Calculated properties

When Y2Sc2AlN5 in Immm is calculated with DFT-r2SCAN (remark: doubtful), the electron effective mass is 0.31 electron masses.
When Sr2Au in Pnnm is calculated with DFT (LDA), the formation energy is -0.55 eV per atom.